When trigonal Th9CeLa5 [P3m1] is calculated with r2SCAN+rVV10, the maximum local moment m_max is 0.75 μB, the saturation magnetisation μ_0M_s is 0.00 T, the magnitude of the spin polarization at the Fermi level is 0.00 % and the FM stabilisation energy against the most favourable competing order is -25 meV per magnetic atom.